Calculated properties

With GGA-PBEsol, we obtain for NpPt [Cmcm, no. 63] (ε$_{biax}$ = +1% in the (001) plane) a magnetic moment of 1.96 μB per atom.
Calculations on D03-ordered Fe$_3$Al (ε$_{biax}$ = -1% in the (111) plane) with GGA-PBEsol yield a magnetic moment of 1.42 μB per atom. Measurements on unstrained Fe3Al (Fm-3m) find a saturation moment per atom of 1.3 μB.
Calculations on GdO$_2$ [P4$_2$/mnm, no. 136] with r²SCAN yield a magnetic moment of 2.00 μB per atom.
With HSE, we obtain for CuCoCl$_3$I [P1, no. 1] a magnetic moment of 0.67 μB per atom.